1. KHgSe, thin film exposing the (001) face, thickness: approx. 7 Å, indexing: ordered cell, substitution: Rb for outermost K: DFT-PBEsol electron affinity (EA) 1.96 eV
2. Ca<sub>2</sub>AuO<sub>2</sub>Br in R-3m, No. 166, (11-20) facet, thickness t = 7.5 Å: HISS+SOC electron affinity (EA) 1.51 eV